Simulation summary

We ran DFT (PBEsol) on ordered Mg0.75Zn0.25Te (space group #186) (remark: doubtful: it includes the strain energy of another functional's geometry) and found that its mixing energy relative to MgTe and ZnTe in the P63mc structure is 11.15 meV/atom.